Calculated properties

Task: estimate the RPBE//rev-vdW-DF2 result for the reaction CoH(PF3)4(g) + Si2Cl6(g) + 5/2 H2(g) → CoSi2(s) + 4 PF3(g) + 6 HCl(g) (remark: this method missed its lab check, putting depositions too far uphill).
Answer: ΔEel for the reaction 4.19 eV, thermodynamic driving force as ΔG of reaction at 200 °C, each gas at 1 bar -0.17 eV, thermodynamic driving force as ΔG of reaction at 300 °C, each gas at 1 bar -1.01 eV and thermodynamic driving force as ΔG of reaction at 400 °C, each gas at 1 bar -1.83 eV